Computed values

first transition state in the aqueous cleavage of the Si-O bond of Si(CH=CH2)(OH)2-OSiH3 (a cluster model of a low-k film or a silane's monolayer) by HF2⁻, 3 further explicit waters, etchant at 1 mol/L, associative path; at this point: Si-F forms | ωB97M-V/SMD//B3LYP-D4 | Si-O Wiberg bond order (bond to the leaving group): 0.64 | intrinsic atomic orbital charge on the central Si: 1.80 e | intrinsic atomic orbital charge on the leaving O: -1.03 e | Si-F Wiberg bond order (forming bond): 0.20
α-cristobalite SiO2(101) with 4.9 single silanols per nm², reaction O-H* + SiCl4 → O-SiCl3* + HCl (first ligand exchange), 1.63 nm² cell | rev-vdW-DF2//r2SCAN+rVV10 (remark: r2SCAN+rVV10 missed its lab check on barriers) | activation barrier (from the adsorbed state): 0.86 eV | transition-state energy (relative to the separated reactants): 0.51 eV | reverse barrier (from the adsorbed products): 1.34 eV | overall barrier (largest rise from any state to a later one, desorption included): 0.86 eV
aqueous B(OH)F-OSi(OH)3 + H2O reaction with H3PO4 assistance (B-O cleavage, borosilicate glass cluster model), 3 further explicit waters, etchant at 1 mol/L, an alternative to the lowest path found, associative path | r2SCAN-D4/SMD//B3LYP-D4 (remark: this method missed its lab check) | Gibbs energy barrier at 25 °C (largest rise from the reactants or any minimum reached first): 54.2 kJ/mol
hydroxylated (-111) surface of monoclinic HfO2 with 2.3 terminal and 2.3 bridging OH groups per nm², Al atom (in C4H10Al; bonded to 2 C, and to 2 O of the surface) of the adsorbed product of the step O-H* + AlEt3 → O-AlEt2* + C2H6, coverage 0.76 per nm² | r2SCAN ΔSCF on r2SCAN+rVV10 geometries (remark: not checked against measurements; the product may have lower forms) | core-level Al 2p3/2 binding-energy shift (relative to Al bonded to 3 C in gaseous AlEt3): -1.14 eV | initial-state part of the Al 2p3/2 shift (relative to Al bonded to 3 C in gaseous AlEt3): -0.04 eV | final-state (screening) part of the Al 2p3/2 shift (relative to Al bonded to 3 C in gaseous AlEt3): -1.10 eV
solid Zn(hmds)2, molecular crystal, space group P21/c, 4 formula units per primitive cell | rev-vdW-DF2 (remark: this method missed its lab check on differences between like compounds) | change in zero-point energy on sublimation: -3.6 kJ/mol
reaction 2 Ni(PF3)4(g) + 1/2 Si2Cl6(g) + 3/2 H2(g) → Ni2Si(s) + 8 PF3(g) + 3 HCl(g) | optB88-vdW//rev-vdW-DF2 (remark: this method missed its lab check, putting depositions too far uphill) | electronic reaction energy: 4.66 eV | reaction free energy with each gas at 1 bar (200 °C): -1.11 eV | reaction free energy with each gas at 1 bar (300 °C): -2.19 eV | reaction free energy with each gas at 1 bar (400 °C): -3.26 eV
low-density amorphous InGaZnO4 (5.53 g/cm³), Zn atom (bonded to 4 O; 3.56 Å from the defect) at an O vacancy holding one H (charge -1; as H on metal; the missing O was bonded to 2 In, 1 Ga and 1 Zn; nearest metals Zn at 1.9 Å, Ga at 2.0 Å, In at 2.6 Å, In at 2.8 Å and Ga at 3.2 Å) | LAK on r2SCAN geometries (remark: such values missed their lab check; a learned potential made the glass; metals trap two of the electrons, and in HSE06 such forms are almost never as stable as charge +1) | quadrupole coupling C_Q of ⁶⁷Zn: 21.5 MHz
aqueous cleavage of the Ga-N bond of [Ga(OH)3-NH2]⁻ (a cluster model of GaN in an alkali) by F⁻, 3 further explicit waters, etchant at 1 mol/L, a path on which the metal first binds the new group | ωB97M-V/C-PCM//B3LYP-D4 (remark: this method missed its lab check; continuum solvation is poor at so high a charge; the metal has fewer neighbors than in many solids, so may react far more easily than its film; the metal may hold too few waters; ωB97M-V's barriers on metals are below measured ones) | Gibbs energy barrier at 25 °C (largest rise from the reactants or any minimum reached first): 50.1 kJ/mol | log10 of the Eyring rate per bond in s⁻¹ (25 °C, 1 mol/L of etchant): 4.0
pair of neutral As and Sb atoms in vacuum, lowest electronic state found, positive if the Sb end is positive | scalar-relativistic r2SCAN | dipole moment (0.3 Å apart): -1.13 D | dipole moment (0.35 Å apart): -2.03 D | dipole moment (0.4 Å apart): -0.85 D | dipole moment (0.45 Å apart): -1.03 D | dipole moment (0.5 Å apart): -3.11 D | dipole moment (0.6 Å apart): -1.71 D
Ru (0001), bare, reaction [C6H6N]* + HfCp2Cl2 → Cl* + [C6H6N]Hf(C5H5)2Cl* (HfCp2Cl2 = dichlorobis(cyclopentadienyl)hafnium) at a full inhibitor layer of aniline (bound by aniline → C6H6N* + ½ H2; 1.9 per nm²), 1.57 nm² cell, gas at 10 Pa | transition-state theory on r2SCAN+rVV10 (remark: not checked against measurements; with estimated vibrations) | log10 of the prefactor of the reaction from the adsorbed state in s⁻¹ (250 °C): 13.1 | log10 of the rate constant of the reaction from the adsorbed state in s⁻¹ (250 °C): 9.8
H segregant at the Ta-terminated Mo(110)/WC-type TaN(0001) coincidence interface, one solute atom per 1.05 nm², matched at 15:14 surface cells, rotated by 0.4°, TaN strained by 1.4% and -0.7% | RPBE (remark: not checked against measurements; an idealized interface, with no sites tried inside the TaN) | segregation energy from an interstitial site in bulk Mo (negative if bound) (most stable site): -0.75 eV
*MoO2Br2 → *MoOBr2 + *O on Mo(110) predosed with oxygen to 8.0 atoms nm⁻², 1.12 nm² cell | harmonic transition-state theory on r2SCAN+rVV10//rev-vdW-DF2 (remark: the same calculation in rev-vdW-DF2 missed its lab check on clean surfaces' barriers; the layer rearranges into a higher form than its reference, and a lower one may exist; it may split as it lands; the barrier may be far too high, as the path may not begin at the reactant's lowest pose; the saddle has no imaginary mode on a rigid slab) | log10 of the forward rate constant in s⁻¹ (200 °C): 7.3 | log10 of the forward rate constant in s⁻¹ (300 °C): 8.3 | log10 of the forward rate constant in s⁻¹ (400 °C): 9.0
amorphous Al2O3 on amorphous InGaZnO4, model's 8 Al atoms bonded to six O in the amorphous Al2O3 in a stack | PBEsol on HSE06 geometries (remark: atoms' shifts narrowly missed their lab check; one small model of the interface; the frozen core made Al's shifts 12% off in test molecules) | mean initial-state Al 2p binding-energy shift (relative to the mean line inside the amorphous Al2O3): -0.11 eV | lowest initial-state Al 2p binding-energy shift (relative to the mean line inside the amorphous Al2O3): -0.95 eV | highest initial-state Al 2p binding-energy shift (relative to the mean line inside the amorphous Al2O3): 0.62 eV
c-[CH2CH2CH2CH2CH2] adsorbed on Al3Ti(110) with Al termination | detailed balance with unit sticking on rev-vdW-DF2 (remark: this method missed its lab check on binding energies) | log10 of the desorption rate constant in s⁻¹ (200 °C): 11.9 | log10 of the desorption rate constant in s⁻¹ (300 °C): 12.5 | log10 of the desorption rate constant in s⁻¹ (400 °C): 12.9
a single Ir adatom on Al(111) | transition-state theory on r2SCAN+rVV10 (remark: this method missed its lab check on barriers; the adatom is metastable, as it's lower once it enters or rearranges the surface; the prefactor is assumed, and may be tenfold off) | rate per path of exchange with a surface atom (25 °C): 2.6e+08 s⁻¹ | rate per path of exchange with a surface atom (100 °C): 2.5e+09 s⁻¹ | rate per path of exchange with a surface atom (250 °C): 3.5e+10 s⁻¹ | rate per path of exchange with a surface atom (400 °C): 1.6e+11 s⁻¹
CHCHO adsorbed on the Rh(111) surface | rev-vdW-DF2 (remark: this method missed its lab check) | formation energy (against CH4(g), H2O(g) and H2(g)): 2.15 eV
Si2=N• dangling bond near the Si3N4/Si(001) interface, 4.4 Å into the amorphous Si3N4 from interface 1, total charge 0, reaction: N• + H2 → N-H + H | HSE06 + transition-state theory with a kT/h prefactor (remark: one path at one site in one model; the products have a lower arrangement; not checked against measurements) | log10 of the zero-point-corrected reverse rate per second (at 125 °C): 7.3 | log10 of the zero-point-corrected reverse rate per second (at 400 °C): 9.8
electron-attachment-induced fragmentation of vapor-phase BHF into BH⁻ and neutral F | B2GP-PLYP-D3(BJ)//ωB97X-D3(BJ) (remark: not checked against measurements) | thermochemical threshold energy at 0 K: 6.29 eV
180° ferroelectric domain wall lying in the (11-20) plane of wurtzite Al0.750Ga0.250N, the armchair inversion boundary, one random arrangement of 240 sites | LDA on r2SCAN+rVV10 geometries (remark: not checked against measurements) | wall energy: 334 mJ/m² | mean barrier for the wall to move one step, held flat: 300 mJ/m²
wurtzite GaN with Zn on 12.5% of the cation sites and Hf on 12.5% of the cation sites, stress-free, one quasi-random Ga36Zn6Hf6N48 cell, uniform polarization reversal through the layered hexagonal structure | r2SCAN+rVV10 (remark: this method missed its lab check; real films switch at far lower fields) | intrinsic coercive field from the path's steepest slope (forward): 25.7 MV/cm | intrinsic coercive field from the path's steepest slope (backward): 27.1 MV/cm
hydroxylated anatase TiO2(001), with 4.7 terminal OH per nm², reaction O-H* + SiCl4 → O-SiCl3* + HCl (first ligand exchange), 1.28 nm² cell | r2SCAN+rVV10 (remark: this method missed its lab check on barriers; a lower path may exist; the saddle covers only part of the step) | transition-state energy (relative to the separated reactants): 0.22 eV | reverse barrier (from the adsorbed products): 1.02 eV
step in which adsorbed SiH4 and adsorbed Cl react to give adsorbed SiH3 and adsorbed HCl on Co/Si-terminated CoSi(100) | optB88-vdW//rev-vdW-DF2 (remark: the same calculation in rev-vdW-DF2 missed its lab check) | activation barrier from the separately adsorbed reactants: 0.69 eV
H_i near the SiO2/4H-SiC interface, polar (0001) and (000-1) faces, 1.5 Å into the amorphous SiO2 from interface 2, the C face, (000-1), of 4H-SiC against SiO2, bonded to 2 O at charge +1, bonded to 1 O at charge -1 | HSE06 (remark: one site in one model; includes a wider rearrangement of the stack; the H stays a proton, with its electrons on the stack's own atoms; not converged with the cell's size; its depth differs with its charge; this method missed its lab check) | effective correlation energy U (charge 0): -0.85 eV
In-Ga-Zn oxide (amorphous, 1:3:6 metal atomic ratio), O atom (neighbours Ga at 1.90 Å (which has 4 O), Zn at 1.99 Å (4 O), Zn at 2.02 Å (4 O), Zn at 2.10 Å (5 O)), defect-free, quenched sample 4, 1 eV broadening, energy scale calibrated to ZnO's measured peak | r2SCAN with half a core hole (remark: not checked against measurements; a learned potential made the glass) | peak cross-section of the O K-edge absorption (1st of 2 peaks): 1.13 Mb | peak cross-section of the O K-edge absorption (2nd of 2 peaks): 1.09 Mb
NH3-covered Al/Co-terminated CoAl(110), 0.91 nm² cell | rev-vdW-DF2 (remark: not checked against measurements; a forced packing, past saturation) | mean adsorption energy per adsorbate (negative if bound) (7.7 per nm²): -0.41 eV | mean adsorption energy per adsorbate (negative if bound) (8.8 per nm²): -0.30 eV
S at the coincidence interface of Rh(111) with bcc Ta(110), most stable site, one solute atom per 0.75 nm², matched at 6:5 surface cells, rotated by 19.5°, Ta strained by -0.4% and -2.4% | r2SCAN (remark: an idealized interface, with no sites tried inside the Ta) | shortest S-Rh distance from the solute: 2.28 Å | shortest S-Ta distance from the solute: 2.46 Å | Bader charge of the S solute: -0.55 e | Voronoi volume of the S solute: 12.7 Å³
SiHF2 adsorbate on the Co/Si-terminated CoSi2(110) facet | optB88-vdW//rev-vdW-DF2 (remark: the same calculation in rev-vdW-DF2 missed its lab check) | formation energy (against HF(g), SiH4(g) and H2(g)): -3.40 eV
the gas-phase dissociative electron attachment e⁻ + CH2ClBr → CHClBr + H⁻ | r2SCAN-D4//ωB97X-D3(BJ) (remark: not checked against measurements) | thermochemical threshold energy at 0 K: 3.17 eV
an isolated pair of neutral Nb and Ru atoms, lowest electronic state found, relative to the separate atoms | scalar-relativistic r2SCAN (remark: not checked against measurements) | interaction energy (1.3 Å apart): 33.45 eV | interaction energy (1.4 Å apart): 17.04 eV | interaction energy (1.5 Å apart): 7.080 eV | interaction energy (1.6 Å apart): 1.162 eV | interaction energy (1.8 Å apart): -3.813 eV | interaction energy (2 Å apart): -4.566 eV
gaseous MoCl(CO)2⁺, triplet, cation of: dicarbonylchloromolybdenum | r2SCAN-D4//ωB97X-D3(BJ) (remark: the singlet is spin-contaminated, so the true gap is probably about twice this; a ground state's spin is unsure) | electronic energy of the singlet relative to the triplet: 0.26 eV
Ni3 cluster on Ta(110), lowest flat-lying form | r2SCAN+rVV10 | shortest Ni-Ni distance within the cluster: 2.60 Å | shortest distance to a surface Ta atom: 2.42 Å | net Bader charge on the cluster: -1.77 e | net Hirshfeld spin moment on the cluster: 0.0 μB | adhesion energy against the free cluster frozen in this shape (positive if bound): 11.72 eV
the gas-phase reaction SiMe3(OMe) → SiHMe3 + HCHO | r2SCAN-D4//PBE0-D3(BJ) (remark: not checked against measurements) | activation enthalpy at 298 K (one step): 296.1 kJ/mol